Simulation summary

- Sc2O3 [R-3c]: PET-MAD-S 1.6 (machine-learned potential) lowest Γ-point phonon frequency excluding acoustic modes (imaginary reported as negative) 207.2 cm-1
- WMoN2 [P-3m1]: DFT-PBEsol lowest Γ-point phonon frequency excluding acoustic modes (imaginary reported as negative) 145.3 cm-1
- ordered PbS₀.₇₅Se₀.₂₅ [R3̄m]: PET-MAD-S 1.6 (machine-learned potential) lowest Γ-point phonon frequency excluding acoustic modes (imaginary reported as negative) 34.20 cm-1
- ordered RbTa₀.₅Nb₀.₅S₃ [Fm3̄m], at the lattice parameters of K₂TaNbS₆: PET-MAD-S 1.6+D3(BJ) (machine-learned potential) lowest Γ-point phonon frequency excluding acoustic modes (imaginary reported as negative) -77.18 cm-1
- CdCuO₄Zn₂ [Pm]: MACE-MPA-0 (machine-learned potential) lowest Γ-point phonon frequency excluding acoustic modes (imaginary reported as negative) 62.00 cm-1
- SiGe [Ama2], +4.5% shear strain between [001] and [010]: MACE-MPA-0 (machine-learned potential) lowest Γ-point phonon frequency excluding acoustic modes (imaginary reported as negative) 83.09 cm-1
- zincblende BP [F4̄3m], ε_[110] = -3%, uniaxial: GFN1-xTB (tight binding) lowest Γ-point phonon frequency excluding acoustic modes (imaginary reported as negative) 786.5 cm-1
- AlAs₂B₂P [P3m1]: MACE-MPA-0 (machine-learned potential) lowest Γ-point phonon frequency excluding acoustic modes (imaginary reported as negative) 41.82 cm-1
- ordered Ca₀.₅Sr₀.₅SnO₃ [P4/mmm]: PET-OMAD-S (machine-learned potential) lowest Γ-point phonon frequency excluding acoustic modes (imaginary reported as negative) -205.2 cm-1
- Ge₂O₆Sn [C2/c], +1% biaxial strain in (001), no Poisson relaxation: DFT-PBEsol lowest Γ-point phonon frequency excluding acoustic modes (imaginary reported as negative) 64.58 cm-1
- Nd₂O₆TiZn [P4/mmm]: rigid-ion Morse (force field) lowest Γ-point phonon frequency excluding acoustic modes (imaginary reported as negative) 48.94 cm-1
- ordered Sn₀.₅Ge₀.₅ [Pmma], shear strain of +1.5% between the [100] and [010] directions: GFN1-xTB (tight binding) lowest Γ-point phonon frequency excluding acoustic modes (imaginary reported as negative) 23.19 cm-1